Simulation summary

gaseous SrBr2, name: strontium dibromide | binary-encounter-Bethe (BEB) theory on G0W0 levels//ωB97X-D3(BJ) (remark: not checked against measurements) | electron-impact TICS at 10 eV: 0.00771 Å² | electron-impact TICS at 12 eV: 1.88 Å² | electron-impact TICS at 15 eV: 4.82 Å² | electron-impact TICS at 20 eV: 8.26 Å² | electron-impact TICS at 30 eV: 11.9 Å² | electron-impact TICS at 50 eV: 13.6 Å²
clean Si(001)-(2×1) under +1.5% biaxial strain, reaction SiH2Cl2(g) → SiHCl2* + H* (dissociative adsorption) at the two atoms of one dimer (bare Si and bare Si), cell cross-section 2.44 nm² parallel to the surface | transition-state theory on rev-vdW-DF2//r2SCAN+rVV10 (remark: r2SCAN+rVV10 missed its lab check on barriers) | common logarithm of the rate constant in s⁻¹ for the adsorbed reactant to cross the barrier at 400 °C: 9.5 | common logarithm of the rate constant in s⁻¹ for the adsorbed reactant to cross the barrier at 600 °C: 10.1
amorphous InGaZnO4 surface with 6.9 OH groups per nm², band of the O-H stretch of hydrogen-bonded OH bonded to Ga and In (one mode per cell) at the reacting site before the step O-H* + O-AlCl2* → (O)2AlCl* + HCl (earlier: AlCl3 monomer binds at O-H and loses Cl as HCl), cell covering 1.2 square nanometres | rev-vdW-DF2 (remark: not checked against measurements; one small patch, and a learned potential made the glass; other bonds also changed, which the equation doesn't show) | I_IR per cell (E ⊥ surface): 12 km/mol
transition state of the gas-phase oxidative addition Ru(dmbd)(CO)2 + HF → RuH(dmbd)F(CO)2, singlet path; dmbd: 2,3-dimethylbutadiene | ωB97X-D3(BJ) | r(F–H) for the bond being broken: 1.43 Å | F–H Mayer BO (bond being broken): 0.24 | length of the forming Ru–F bond: 2.15 Å | forming-bond Ru-F Mayer BO: 0.45 | length of the forming Ru–H bond: 1.60 Å | forming-bond Ru-H Mayer BO: 0.60
second transition state in the aqueous oxidation of the Si-Si bond of Si(OH)3-Si(OH)3 (a cluster model of silicon) by peracetic acid, 3 further explicit waters, etchant at 1 mol/L, multistep oxidation; at this point: Si-O forms, Si-Si breaks, O-O breaks and H transfer | ωB97M-V/SMD//B3LYP-D4 | Wiberg bond index of the Si–Si bond to the leaving group: 0.66 | q_IAO(central Si): 1.49 e | IAO charge on the leaving Si: 1.46 e
a-InGaZnO (In:Ga:Zn = 1:3:2), O atom (bonded to 1 Ga and 2 Zn; 3.16 Å from the defect) at an O vacancy (charge 0; the missing O was bonded to 1 In, 1 Ga and 2 Zn; nearest metals In at 1.5 Å, Zn at 1.8 Å, Ga at 2.0 Å, Zn at 2.5 Å and Ga at 3.6 Å) | DFT (r2SCAN) (remark: not checked against measurements; a learned potential made the glass; with the core hole its sign may differ) | initial-state O 1s core-level shift (CLS) from the mean O binding energy in the defect-free film: -0.67 eV | O 1s binding energy shift without final-state effects, relative to the same atom in the absence of the defect: 0.04 eV
oxidative addition Rh(CH2CHCH2)(CO)2(g) + PH3(g) → RhH(CH2CHCH2)(PH2)(CO)2(g) | transition-state theory with Eckart tunneling on PBE0-D3(BJ)//ωB97X-D3(BJ) (remark: the same calculation in ωB97M-V missed its lab check on rates; part of the path wasn't followed, so the barrier may be higher; may be far slower at low pressure) | log10 of the bimolecular rate constant in cm³/(molecule·s) at 100 °C (high-pressure limit): -18.9 | log10 of the bimolecular rate constant in cm³/(molecule·s) at 200 °C (high-pressure limit): -17.8 | log10 of the bimolecular rate constant in cm³/(molecule·s) at 300 °C (high-pressure limit): -17.0 | log10 of the bimolecular rate constant in cm³/(molecule·s) at 400 °C (high-pressure limit): -16.5
atomic Cl adsorbed on Ni-terminated δ-Ni2Si(100) (axes b < a < c) precovered with 5.7 Cl per nm², 1.05 nm² cell | RPBE//rev-vdW-DF2 (remark: the same calculation in rev-vdW-DF2 missed its lab check on clean surfaces) | energy of adsorption (negative = exothermic): -2.62 eV | change in E_ads with respect to the pristine surface (positive = less strongly bound): 0.46 eV
amorphous SiO2 surface with 4.1 OH groups per square nanometer, reaction (O)2AlCl* + H2O → (O)2Al(OH)* + HCl (co-reactant's ligand exchange; following O-H* + AlCl3 → O-AlCl2* + HCl and then O-H* + O-AlCl2* → (O)2AlCl* + HCl; the grafted Al is bonded to two O and one OH of the surface), calculated in a cell of 1.45 square nanometers | r2SCAN+rVV10 (remark: not checked against measurements; one patch of a glass that a learned potential made) | overall reaction energy ΔE (isolated reactants → isolated products): 0.49 eV | reaction energy at the best site found, after byproduct desorption and relative to the separated reactants: 0.22 eV | energy change on going from infinitely separated reactants to surface-bound products, before any desorb: 0.26 eV | ΔE_des (gaseous product): 0.23 eV
diffusion of lanthanum in bulk rhodium | DFT (r2SCAN) (remark: this method missed its lab check) | E(substitutional La) − E(most stable La state there): 0.00 eV | energy difference between the substitutional La–vacancy pair on Rh sites and the most stable state of La there: 0.64 eV
C in Fd-3m, Pd on C's site, net spin 0 μB at charge +2 and 1 μB at charge +1 | hybrid DFT (HSE06) (remark: such barriers missed their lab check, and real ones can be far lower) | classical hole-capture energy barrier from the crossing of the configuration-coordinate curves, initial charge +1: 0.69 eV | ΔE_b for h⁺ capture (Marcus), initial charge state +1: 0.45 eV
β-gallium oxide, Ca atom occupying a Ga lattice site, charge 0, spin 1/2, on the Ga site with 6 O at a mean 2.00 Å, about C1 symmetry, nucleus: Ga with 6 O at 1.93 to 2.08 Å, 3.51 Å from the atom with the most spin | hybrid DFT (HSE06) (remark: the isotropic part lacks core polarization) | ⁶⁹Ga isotropic hyperfine coupling: -7.03 MHz | ⁶⁹Ga anisotropic hyperfine parameter b (A∥ = a + 2b): 0.42 MHz